Computed values

* Co2Mn3O8 [Pmn21], (012) surface: r2SCAN (remark: may be polar) surface energy 1.27 J m-2